hydroxylated α-cristobalite SiO2(101) (4.9 OH/nm², single silanols), etch step (*O)3Si(OCH3) + HF(g) → (*O)3SiF + CH3OH(g) (HF replacing OCH3), cell area 1.63 nm²
functional: r²SCAN+rVV10
E_HOMO (slab, before reaction, vs. vacuum): -7.68 eV
vacuum-referenced lowest unoccupied eigenvalue of the slab prior to the step: -1.42 eV
change in surface-normal dipole per cell at the TS vs. the pre-reaction surface (outward positive): 0.20 e Å

Si(110), with one H on each top Si atom, etch step (*Si)(*SiH)SiF2 + HF(g) → (*SiH)SiF3 + *SiH (HF breaking the Si-Si back bond; once the site has reacted with 1 HF), 1.25 nm² cell
functional: r²SCAN+rVV10
remark: its k-points omit Γ, so the gap may be too wide
E_HOMO (slab, before reaction, vs. vacuum): -5.50 eV
vacuum-referenced lowest unoccupied eigenvalue of the slab prior to the step: -3.45 eV